Crystal, Space group, Case, Theory, Remark, Principal ⁶⁹Ga hyperfine value (smallest in size) [MHz], Principal ⁶⁹Ga hyperfine value (middle in size) [MHz], Principal ⁶⁹Ga hyperfine value (largest in size) [MHz]
wurtzite GaN, P63mc, "In on Ga's site next to Mn on Ga's site, charge +2, spin 1, about C1 symmetry, nucleus: Ga with 4 N at 1.92 to 2.05 Å, 3.21 Å from the atom with the most spin", HSE06, the isotropic part lacks core polarization, 23.4, 23.5, 29.1